Relaxed structures from a DFT study of atomic N adsorbed on Rh(111) precovered with 1.3 hfac per nm²

They can include metastable forms and reference structures, such as a clean host or a free molecule. Learned potentials proposed many of the starting structures, and made any amorphous part.

A slab (C10F12H2NO4Rh100), relaxed in rev-vdW-DF2 with the first 50 atoms held:
129
Lattice="13.4753 0 0 -6.7377 11.67 0 0 0 25" pbc="T T F"
Rh 0 1.556 6
Rh 2.695 1.556 6
Rh 5.39 1.556 6
Rh 8.085 1.556 6
Rh 10.78 1.556 6
Rh -1.347 3.89 6
Rh 1.348 3.89 6
Rh 4.043 3.89 6
Rh 6.738 3.89 6
Rh 9.433 3.89 6
Rh -2.695 6.224 6
Rh 0 6.224 6
Rh 2.695 6.224 6
Rh 5.39 6.224 6
Rh 8.085 6.224 6
Rh -4.043 8.558 6
Rh -1.347 8.558 6
Rh 1.348 8.558 6
Rh 4.043 8.558 6
Rh 6.738 8.558 6
Rh -5.39 10.892 6
Rh -2.695 10.892 6
Rh 0 10.892 6
Rh 2.695 10.892 6
Rh 5.39 10.892 6
Rh 1.348 0.778 8.2
Rh 4.043 0.778 8.2
Rh 6.738 0.778 8.2
Rh 9.433 0.778 8.2
Rh 12.128 0.778 8.2
Rh 0 3.112 8.2
Rh 2.695 3.112 8.2
Rh 5.39 3.112 8.2
Rh 8.085 3.112 8.2
Rh 10.78 3.112 8.2
Rh -1.347 5.446 8.2
Rh 1.348 5.446 8.2
Rh 4.043 5.446 8.2
Rh 6.738 5.446 8.2
Rh 9.433 5.446 8.2
Rh -2.695 7.78 8.2
Rh 0 7.78 8.2
Rh 2.695 7.78 8.2
Rh 5.39 7.78 8.2
Rh 8.085 7.78 8.2
Rh -4.043 10.114 8.2
Rh -1.347 10.114 8.2
Rh 1.348 10.114 8.2
Rh 4.043 10.114 8.2
Rh 6.738 10.114 8.2
Rh 1.358 2.328 10.348
Rh 2.701 4.661 10.35
Rh 4.05 7.001 10.348
Rh 9.422 6.996 10.332
Rh 0.003 9.339 10.344
Rh 2.702 9.34 10.347
Rh 5.387 0.018 10.384
Rh 8.089 0.009 10.35
Rh -1.326 2.323 10.384
Rh 4.037 2.308 10.407
Rh 6.73 2.341 10.372
Rh 9.439 2.329 10.353
Rh 0.003 4.67 10.358
Rh 5.395 4.661 10.357
Rh 8.066 4.659 10.405
Rh 10.764 4.671 10.364
Rh -1.35 7.005 10.365
Rh 1.378 6.987 10.395
Rh 6.732 7.005 10.418
Rh -2.7 9.33 10.363
Rh 5.391 9.345 10.37
Rh 8.065 9.312 10.379
Rh -4.044 11.66 10.356
Rh 4.072 11.656 10.389
Rh 6.739 11.662 10.362
Rh 8.104 1.542 12.51
Rh -0.003 1.642 12.548
Rh 10.789 1.569 12.516
Rh 9.437 3.841 12.524
Rh -1.363 3.913 12.531
Rh 1.328 3.939 12.509
Rh 4 3.881 12.547
Rh 0.009 6.24 12.533
Rh 5.374 6.286 12.539
Rh -1.295 8.593 12.518
Rh 1.341 8.581 12.514
Rh 3.997 8.608 12.506
Rh -2.673 10.878 12.531
Rh 0.017 10.892 12.517
Rh 2.681 10.908 12.52
Rh 5.373 1.55 12.583
Rh 2.658 1.567 12.587
Rh -2.633 6.202 12.604
Rh 2.717 6.245 12.599
Rh 8.041 6.19 12.605
Rh -4.03 8.619 12.597
Rh 6.705 8.598 12.574
Rh -5.357 10.885 12.554
Rh 6.716 3.888 12.758
Rh 5.394 10.929 12.762
N -4.038 7.002 13.59
O 1.234 1.294 14.246
O 4.131 5.948 14.243
C 4.332 4.585 14.471
C -5.701 11.601 14.471
O 5.696 1.84 14.567
O 6.382 8.864 14.559
C 5.788 4.287 14.679
C 6.318 11.312 14.682
C 6.349 2.969 14.77
C 5.74 10.001 14.765
H 12.506 0.45 15.181
H 6.348 5.093 15.172
F 8.31 1.705 15.322
F 2.087 4.426 15.317
F 3.758 8.767 15.296
F -3.466 11.496 15.34
C 3.386 4.117 15.592
C -4.749 11.123 15.583
C 7.574 2.79 15.683
F 8.398 3.864 15.684
F -4.764 9.787 15.746
C 4.51 9.834 15.672
F 3.706 10.924 15.683
F 3.456 2.798 15.822
F 3.703 4.756 16.748
F 1.629 0.015 16.765
F 4.915 9.611 16.941
F 7.162 2.588 16.953

A slab (C10F12H2NO4Rh100), relaxed in rev-vdW-DF2 with the first 50 atoms held:
129
Lattice="13.4753 0 0 -6.7377 11.67 0 0 0 25" pbc="T T F"
Rh 0 1.556 6
Rh 2.695 1.556 6
Rh 5.39 1.556 6
Rh 8.085 1.556 6
Rh 10.78 1.556 6
Rh -1.347 3.89 6
Rh 1.348 3.89 6
Rh 4.043 3.89 6
Rh 6.738 3.89 6
Rh 9.433 3.89 6
Rh -2.695 6.224 6
Rh 0 6.224 6
Rh 2.695 6.224 6
Rh 5.39 6.224 6
Rh 8.085 6.224 6
Rh -4.043 8.558 6
Rh -1.347 8.558 6
Rh 1.348 8.558 6
Rh 4.043 8.558 6
Rh 6.738 8.558 6
Rh -5.39 10.892 6
Rh -2.695 10.892 6
Rh 0 10.892 6
Rh 2.695 10.892 6
Rh 5.39 10.892 6
Rh 1.348 0.778 8.2
Rh 4.043 0.778 8.2
Rh 6.738 0.778 8.2
Rh 9.433 0.778 8.2
Rh 12.128 0.778 8.2
Rh 0 3.112 8.2
Rh 2.695 3.112 8.2
Rh 5.39 3.112 8.2
Rh 8.085 3.112 8.2
Rh 10.78 3.112 8.2
Rh -1.347 5.446 8.2
Rh 1.348 5.446 8.2
Rh 4.043 5.446 8.2
Rh 6.738 5.446 8.2
Rh 9.433 5.446 8.2
Rh -2.695 7.78 8.2
Rh 0 7.78 8.2
Rh 2.695 7.78 8.2
Rh 5.39 7.78 8.2
Rh 8.085 7.78 8.2
Rh -4.043 10.114 8.2
Rh -1.347 10.114 8.2
Rh 1.348 10.114 8.2
Rh 4.043 10.114 8.2
Rh 6.738 10.114 8.2
Rh 8.076 0.001 10.345
Rh 1.347 2.342 10.346
Rh 9.433 2.335 10.347
Rh 5.391 9.338 10.329
Rh 2.698 0.024 10.38
Rh 5.386 0.028 10.39
Rh 10.777 0.019 10.406
Rh -1.342 2.337 10.352
Rh 4.051 2.338 10.355
Rh 6.731 2.333 10.367
Rh -2.688 4.671 10.36
Rh 0.027 4.674 10.409
Rh 2.702 4.671 10.354
Rh 5.414 4.654 10.364
Rh 8.097 4.655 10.409
Rh -4.017 6.985 10.394
Rh -1.348 6.991 10.372
Rh 1.337 6.991 10.388
Rh 4.051 7.001 10.363
Rh 6.743 6.997 10.37
Rh -2.696 9.339 10.355
Rh -0.007 9.334 10.354
Rh 2.702 9.337 10.357
Rh 8.083 9.333 10.363
Rh 6.731 11.664 10.365
Rh -0.025 1.518 12.52
Rh 2.634 1.523 12.538
Rh 8.054 1.508 12.497
Rh 9.379 3.849 12.536
Rh -1.325 3.865 12.548
Rh 4.038 3.924 12.544
Rh 2.702 6.243 12.529
Rh 5.383 6.186 12.52
Rh 8.086 6.233 12.533
Rh -4.051 8.56 12.535
Rh -1.359 8.581 12.514
Rh 1.34 8.571 12.531
Rh -5.358 10.887 12.519
Rh -2.707 10.886 12.522
Rh -0.019 10.872 12.518
Rh 2.634 10.896 12.516
Rh 10.751 1.569 12.602
Rh 1.358 3.855 12.585
Rh 6.722 3.892 12.583
Rh 0.009 6.214 12.586
Rh 3.984 8.529 12.603
Rh 6.783 8.528 12.609
Rh 5.371 10.947 12.608
Rh 5.363 1.556 12.75
Rh -2.695 6.208 12.755
N 5.381 9.333 13.604
O 2.31 2.764 14.244
O 10.287 2.951 14.24
C 3.59 3.277 14.461
C -2.107 3.803 14.471
O 6.66 3.444 14.566
O -0.411 6.355 14.566
C 4.571 2.163 14.675
C -2.578 5.212 14.675
C 5.994 2.321 14.764
C -1.718 6.358 14.762
H 4.147 1.282 15.173
H 9.921 5.292 15.17
F 8.05 1.211 15.289
F -0.856 1.937 15.327
F 2.546 5.255 15.332
F -1.607 8.689 15.311
C -1.234 3.218 15.596
C 3.533 4.351 15.563
F 6.205 0.099 15.687
C 6.753 1.337 15.67
F 4.689 5.031 15.692
C -2.171 7.507 15.678
F -3.514 7.679 15.691
F -0.123 3.935 15.824
F 11.527 3.182 16.75
F 3.265 3.768 16.758
F 6.751 1.803 16.938
F -1.778 7.253 16.944

A slab (C10F12H2NO4Rh100), relaxed in rev-vdW-DF2 with the first 50 atoms held:
129
Lattice="13.4753 0 0 -6.7377 11.67 0 0 0 25" pbc="T T F"
Rh 0 1.556 6
Rh 2.695 1.556 6
Rh 5.39 1.556 6
Rh 8.085 1.556 6
Rh 10.78 1.556 6
Rh -1.347 3.89 6
Rh 1.348 3.89 6
Rh 4.043 3.89 6
Rh 6.738 3.89 6
Rh 9.433 3.89 6
Rh -2.695 6.224 6
Rh 0 6.224 6
Rh 2.695 6.224 6
Rh 5.39 6.224 6
Rh 8.085 6.224 6
Rh -4.043 8.558 6
Rh -1.347 8.558 6
Rh 1.348 8.558 6
Rh 4.043 8.558 6
Rh 6.738 8.558 6
Rh -5.39 10.892 6
Rh -2.695 10.892 6
Rh 0 10.892 6
Rh 2.695 10.892 6
Rh 5.39 10.892 6
Rh 1.348 0.778 8.2
Rh 4.043 0.778 8.2
Rh 6.738 0.778 8.2
Rh 9.433 0.778 8.2
Rh 12.128 0.778 8.2
Rh 0 3.112 8.2
Rh 2.695 3.112 8.2
Rh 5.39 3.112 8.2
Rh 8.085 3.112 8.2
Rh 10.78 3.112 8.2
Rh -1.347 5.446 8.2
Rh 1.348 5.446 8.2
Rh 4.043 5.446 8.2
Rh 6.738 5.446 8.2
Rh 9.433 5.446 8.2
Rh -2.695 7.78 8.2
Rh 0 7.78 8.2
Rh 2.695 7.78 8.2
Rh 5.39 7.78 8.2
Rh 8.085 7.78 8.2
Rh -4.043 10.114 8.2
Rh -1.347 10.114 8.2
Rh 1.348 10.114 8.2
Rh 4.043 10.114 8.2
Rh 6.738 10.114 8.2
Rh 4.044 2.33 10.343
Rh 2.687 4.67 10.349
Rh 5.395 4.668 10.35
Rh 8.09 4.659 10.348
Rh -4.041 7 10.35
Rh 5.395 9.34 10.327
Rh -4.037 11.666 10.345
Rh 10.776 0.01 10.392
Rh 13.473 0 10.368
Rh -1.344 2.337 10.376
Rh 1.371 2.32 10.398
Rh 6.727 2.317 10.385
Rh 9.443 2.318 10.371
Rh -2.69 4.662 10.358
Rh -0.025 4.651 10.39
Rh -1.358 7.001 10.411
Rh 1.339 7.002 10.355
Rh 4.056 7.011 10.363
Rh 6.76 6.992 10.408
Rh -5.39 9.341 10.363
Rh -2.674 9.324 10.369
Rh 0 9.34 10.372
Rh 2.705 9.349 10.361
Rh -1.341 11.66 10.354
Rh 1.326 11.658 10.39
Rh 0.039 1.56 12.528
Rh 5.39 1.635 12.544
Rh 8.068 1.571 12.525
Rh 1.354 3.916 12.526
Rh 4.025 3.94 12.51
Rh 6.725 3.902 12.515
Rh 9.395 3.875 12.543
Rh 0.008 6.22 12.523
Rh 2.696 6.227 12.531
Rh 5.398 6.178 12.523
Rh -2.705 6.288 12.542
Rh 1.374 8.548 12.521
Rh -4.055 8.604 12.52
Rh -5.366 10.926 12.51
Rh -2.719 10.884 12.54
Rh 2.649 10.915 12.524
Rh 2.731 1.583 12.599
Rh 10.775 1.56 12.601
Rh 8.103 6.233 12.608
Rh 3.998 8.528 12.594
Rh 6.787 8.539 12.606
Rh -1.339 8.573 12.581
Rh 5.386 10.954 12.596
Rh -1.361 3.909 12.754
Rh -0.017 10.912 12.751
N 5.388 9.343 13.596
O 4.139 1.275 14.25
O 9.508 5.952 14.247
C 9.715 4.588 14.461
C -2.388 11.58 14.461
O 11.1 1.866 14.583
O -0.989 8.847 14.566
C -2.302 4.312 14.668
C -0.93 11.299 14.673
C -1.727 3.002 14.77
C -0.351 9.989 14.762
H 6.355 0.439 15.171
H -1.756 5.127 15.16
F 0.244 1.771 15.332
F 1.615 8.745 15.335
F -4.621 11.444 15.332
F 7.498 4.534 15.38
C 8.768 4.089 15.569
C -3.336 11.071 15.563
F 8.715 2.744 15.656
C -0.506 2.844 15.688
F 0.303 3.93 15.689
F -3.319 9.731 15.692
C 0.878 9.834 15.675
F 1.697 10.911 15.651
F 9.178 4.56 16.773
F -2.977 11.604 16.758
F -0.92 2.641 16.957
F 0.469 9.658 16.95

A slab (C10F12H2NO4Rh100), relaxed in rev-vdW-DF2 with the first 50 atoms held:
129
Lattice="13.4753 0 0 -6.7377 11.67 0 0 0 25" pbc="T T F"
Rh 0 1.556 6
Rh 2.695 1.556 6
Rh 5.39 1.556 6
Rh 8.085 1.556 6
Rh 10.78 1.556 6
Rh -1.347 3.89 6
Rh 1.348 3.89 6
Rh 4.043 3.89 6
Rh 6.738 3.89 6
Rh 9.433 3.89 6
Rh -2.695 6.224 6
Rh 0 6.224 6
Rh 2.695 6.224 6
Rh 5.39 6.224 6
Rh 8.085 6.224 6
Rh -4.043 8.558 6
Rh -1.347 8.558 6
Rh 1.348 8.558 6
Rh 4.043 8.558 6
Rh 6.738 8.558 6
Rh -5.39 10.892 6
Rh -2.695 10.892 6
Rh 0 10.892 6
Rh 2.695 10.892 6
Rh 5.39 10.892 6
Rh 1.348 0.778 8.2
Rh 4.043 0.778 8.2
Rh 6.738 0.778 8.2
Rh 9.433 0.778 8.2
Rh 12.128 0.778 8.2
Rh 0 3.112 8.2
Rh 2.695 3.112 8.2
Rh 5.39 3.112 8.2
Rh 8.085 3.112 8.2
Rh 10.78 3.112 8.2
Rh -1.347 5.446 8.2
Rh 1.348 5.446 8.2
Rh 4.043 5.446 8.2
Rh 6.738 5.446 8.2
Rh 9.433 5.446 8.2
Rh -2.695 7.78 8.2
Rh 0 7.78 8.2
Rh 2.695 7.78 8.2
Rh 5.39 7.78 8.2
Rh 8.085 7.78 8.2
Rh -4.043 10.114 8.2
Rh -1.347 10.114 8.2
Rh 1.348 10.114 8.2
Rh 4.043 10.114 8.2
Rh 6.738 10.114 8.2
Rh 1.355 2.33 10.347
Rh 2.704 4.662 10.349
Rh 4.051 6.999 10.344
Rh 9.424 6.995 10.332
Rh 0.005 9.338 10.344
Rh 2.703 9.34 10.348
Rh 5.387 0.018 10.384
Rh 8.092 0.008 10.353
Rh -1.335 2.32 10.395
Rh 4.043 2.309 10.404
Rh 6.74 2.34 10.374
Rh 9.464 2.319 10.392
Rh 8.074 4.649 10.407
Rh 0.003 4.67 10.358
Rh 5.397 4.656 10.357
Rh 10.766 4.671 10.365
Rh -1.349 7.006 10.366
Rh 1.379 6.986 10.393
Rh 6.733 6.993 10.398
Rh -2.698 9.332 10.366
Rh 8.081 9.321 10.357
Rh 5.392 9.352 10.366
Rh -4.049 11.661 10.37
Rh 4.061 11.664 10.374
Rh 6.738 11.667 10.357
Rh 8.107 1.543 12.512
Rh 0.025 1.649 12.519
Rh -1.351 3.931 12.531
Rh 1.34 3.945 12.507
Rh 4.007 3.885 12.549
Rh 9.442 3.852 12.526
Rh 0.014 6.246 12.534
Rh 5.383 6.296 12.546
Rh -1.294 8.594 12.518
Rh 1.348 8.574 12.515
Rh 4.025 8.598 12.51
Rh 6.707 8.578 12.504
Rh -2.681 10.881 12.532
Rh 0.008 10.89 12.514
Rh 2.668 10.884 12.513
Rh 2.664 1.58 12.574
Rh 5.381 1.552 12.589
Rh 10.822 1.561 12.617
Rh -2.633 6.211 12.606
Rh 2.723 6.249 12.599
Rh 8.044 6.198 12.611
Rh -4.039 8.624 12.604
Rh -5.371 10.884 12.593
Rh 5.392 10.869 12.684
Rh 6.718 3.899 12.757
N -4.035 7.009 13.601
O 4.128 5.962 14.248
O 1.103 1.31 14.293
C 4.328 4.595 14.468
C -5.752 11.639 14.525
O 11.482 1.211 14.551
O 5.722 1.852 14.571
C 6.391 11.013 14.647
C 5.783 4.303 14.676
C 5.063 11.6 14.692
C 6.358 2.992 14.772
H 6.447 10.024 15.111
H 6.339 5.111 15.168
F 2.776 11.004 15.182
F 8.343 1.776 15.32
F 2.088 4.443 15.324
F -3.491 11.561 15.342
C 3.384 4.121 15.587
F 4.294 9.492 15.617
C 4.066 10.83 15.585
C -4.76 11.173 15.607
C 7.585 2.839 15.685
F 8.383 3.933 15.689
F -4.761 9.825 15.747
F 3.446 2.798 15.798
F 1.637 0.036 16.803
F 3.713 4.741 16.751
F 4.148 11.289 16.849
F 7.176 2.625 16.954

A slab (C10F12H2O4Rh100), relaxed in rev-vdW-DF2 with the first 50 atoms held:
128
Lattice="13.4753 0 0 -6.7377 11.67 0 0 0 25" pbc="T T F"
Rh 0 1.556 6
Rh 2.695 1.556 6
Rh 5.39 1.556 6
Rh 8.085 1.556 6
Rh 10.78 1.556 6
Rh -1.347 3.89 6
Rh 1.348 3.89 6
Rh 4.043 3.89 6
Rh 6.738 3.89 6
Rh 9.433 3.89 6
Rh -2.695 6.224 6
Rh 0 6.224 6
Rh 2.695 6.224 6
Rh 5.39 6.224 6
Rh 8.085 6.224 6
Rh -4.043 8.558 6
Rh -1.347 8.558 6
Rh 1.348 8.558 6
Rh 4.043 8.558 6
Rh 6.738 8.558 6
Rh -5.39 10.892 6
Rh -2.695 10.892 6
Rh 0 10.892 6
Rh 2.695 10.892 6
Rh 5.39 10.892 6
Rh 1.348 0.778 8.2
Rh 4.043 0.778 8.2
Rh 6.738 0.778 8.2
Rh 9.433 0.778 8.2
Rh 12.128 0.778 8.2
Rh 0 3.112 8.2
Rh 2.695 3.112 8.2
Rh 5.39 3.112 8.2
Rh 8.085 3.112 8.2
Rh 10.78 3.112 8.2
Rh -1.347 5.446 8.2
Rh 1.348 5.446 8.2
Rh 4.043 5.446 8.2
Rh 6.738 5.446 8.2
Rh 9.433 5.446 8.2
Rh -2.695 7.78 8.2
Rh 0 7.78 8.2
Rh 2.695 7.78 8.2
Rh 5.39 7.78 8.2
Rh 8.085 7.78 8.2
Rh -4.043 10.114 8.2
Rh -1.347 10.114 8.2
Rh 1.348 10.114 8.2
Rh 4.043 10.114 8.2
Rh 6.738 10.114 8.2
Rh 1.358 2.329 10.35
Rh 4.047 7.004 10.348
Rh 5.388 0.018 10.385
Rh 8.089 0.009 10.356
Rh -1.327 2.321 10.385
Rh 4.036 2.308 10.409
Rh 6.731 2.339 10.373
Rh 9.44 2.331 10.36
Rh 0.006 4.668 10.357
Rh 2.701 4.661 10.351
Rh 5.392 4.659 10.358
Rh 8.056 4.654 10.395
Rh 10.772 4.666 10.352
Rh -1.343 7.001 10.355
Rh 1.377 6.989 10.396
Rh 6.722 7.002 10.411
Rh 9.419 6.995 10.357
Rh -2.699 9.339 10.353
Rh 0.002 9.339 10.35
Rh 2.702 9.341 10.352
Rh 5.393 9.343 10.372
Rh 8.064 9.321 10.37
Rh -4.045 11.664 10.355
Rh 4.069 11.658 10.393
Rh 6.738 11.663 10.363
Rh 8.111 1.554 12.514
Rh 10.787 1.576 12.521
Rh -1.368 3.922 12.524
Rh 1.324 3.94 12.511
Rh 4.004 3.885 12.547
Rh 9.445 3.906 12.528
Rh -2.689 6.231 12.528
Rh -0.001 6.24 12.525
Rh 8.101 6.223 12.527
Rh 5.383 6.289 12.534
Rh -4.022 8.553 12.522
Rh -1.347 8.556 12.52
Rh 1.333 8.578 12.519
Rh 4.006 8.604 12.508
Rh -5.352 10.872 12.547
Rh -2.679 10.868 12.519
Rh 0.009 10.88 12.521
Rh 2.679 10.907 12.523
Rh 5.376 1.548 12.585
Rh -0.004 1.642 12.551
Rh 2.659 1.559 12.588
Rh 2.714 6.247 12.599
Rh 6.756 8.568 12.585
Rh 6.727 3.9 12.751
Rh 5.406 10.918 12.756
O 1.245 1.282 14.245
O 4.139 5.954 14.239
C 4.342 4.592 14.469
C -5.69 11.587 14.464
O 5.709 1.85 14.563
O 6.393 8.845 14.566
C 5.799 4.299 14.671
C 6.331 11.296 14.677
C 6.365 2.982 14.755
C 5.754 9.985 14.764
H 12.518 0.433 15.175
H 6.357 5.104 15.166
F 8.332 1.723 15.298
F 2.101 4.433 15.322
F 3.761 8.763 15.284
F -3.453 11.494 15.329
C 3.4 4.124 15.593
C -4.731 11.103 15.567
C 7.589 2.802 15.668
F 8.409 3.879 15.679
F -4.73 9.763 15.707
C 4.522 9.82 15.669
F 3.726 10.916 15.689
F 3.469 2.805 15.822
F 3.72 4.763 16.748
F -5.095 11.639 16.759
F 7.179 2.586 16.935
F 4.923 9.583 16.937
